Simulation summary

Mg₃Pd₂Au₃ in Pmmm, #47 | r2SCAN meta-GGA | single-crystal elastic constant C11 153 GPa | single-crystal elastic constant C12 88.9 GPa | single-crystal elastic constant C13 108 GPa | single-crystal elastic constant C22 152 GPa | single-crystal elastic constant C23 102 GPa | single-crystal elastic constant C33 147 GPa
NiAm6Si2S14 in P3 | r2SCAN meta-GGA | saturation magnetization 0.80 T | degree of spin polarisation at the Fermi energy 100 %
NiSbSe₄ in P2/m, #10 | r²SCAN+rVV10 | E_f -0.21 eV per atom
YCrOTe2 in C2/m | r2SCAN meta-GGA | average Bader volume of Y 14.5 Å³ | average Bader volume of Cr 11.6 Å³ | average Bader volume of O 13.2 Å³ | average Bader volume of Te 34.4 Å³
BaLa2FeS5 in I4/mcm | r2SCAN meta-GGA | maximum sphere-projected spin moment 3.24 μB
MgV4O9 in P4/n | r²SCAN+U shifted to the HSE06 gap | zero-frequency electronic refractive index 2.02 | high-frequency dielectric constant 4.10 | n(589 nm) 2.07 | static electronic birefringence 0.276 | optical anisotropy Δn (589 nm) 0.290 | V_d 30
LiMo₂SbO₈ in C2/c, #15 | r²SCAN shifted to the HSE06 gap | photon energy at which the direct absorption coefficient reaches 1 μm⁻¹ 2.97 eV | calculated absorption onset energy minus bandgap 0.18 eV | photon energy at which the direct absorption coefficient reaches 10 μm⁻¹ 3.82 eV | α_dir(589 nm) 0.00 per μm | theoretical maximum power conversion efficiency of a 0.5 μm thick solar cell from direct absorption 4.7 %
K₂BiWO₄(PO₄) in Ibca, #73 | r2SCAN meta-GGA | ⟨q_Bader⟩(K) 0.89 e | ⟨q_Bader⟩(Bi) 2.15 e | ⟨q_Bader⟩(W) 2.91 e | ⟨q_Bader⟩(P) 3.86 e | ⟨q_Bader⟩(O) -1.34 e
Y₅Ir₂Zn in I4/mcm, #140 | r2SCAN meta-GGA | ⟨q_Bader⟩(Y) 1.42 e | ⟨q_Bader⟩(Ir) -2.55 e | ⟨q_Bader⟩(Zn) -1.99 e
Cs3NaPt2(CN)8·3H2O in C2/c | r²SCAN+rVV10 | hole eff. mass (b direction) 0.32 m_e
Y₃BiTe₂ in Immm, #71 | r²SCAN+rVV10 | imaginary part of the dielectric constant due to interband transitions at 0.5 eV 7.9 | imaginary part of the dielectric constant due to interband transitions at 0.75 eV 2.2 | imaginary part of the dielectric constant due to interband transitions at 1 eV 1.3 | imaginary part of the dielectric constant due to interband transitions at 1.25 eV 1.3 | imaginary part of the dielectric constant due to interband transitions at 1.5 eV 1.5 | imaginary part of the dielectric constant due to interband transitions at 2 eV 4.1
KPHSe₃ in C2/m, #12 | r²SCAN+rVV10 | ⟨q_Bader⟩(K) 0.84 e | ⟨q_Bader⟩(P) 0.45 e | ⟨q_Bader⟩(H) 0.14 e | ⟨q_Bader⟩(Se) -0.48 e
Sr2NiTaO6 in I4/m | r²SCAN+U | calculated energy band gap 0.00 eV
Ta₁₁Nb in Cmmm, #65 | r2SCAN meta-GGA | ρλ along the worst axis 5.75 ×10⁻¹⁶ Ω m²
ZrNbW₄ in F4̄3m, #216 | r2SCAN meta-GGA | electronic DOS at the Fermi energy 0.43 per eV per atom
LaMg₃Pd₂ in P6/mmm, #191 | r2SCAN meta-GGA | shortest Mg–Pd bond length 2.74 Å | shortest La–Pd bond length 3.38 Å